Computed values

crystal & case & method & remark & nearest-neighbour Fe–C distance, charge state +1 [Å] & iron displacement from the lattice site in the +1 charge state [Å] & nearest-neighbour Fe–C distance, charge state 0 [Å] & iron displacement from the lattice site in the 0 charge state [Å] \\
\hline
3C-silicon carbide & Fe$_{Si}$ center & r2SCAN meta-GGA & this charge state isn't settled & 1.89 & 0.01 & 1.90 & 0.00 \\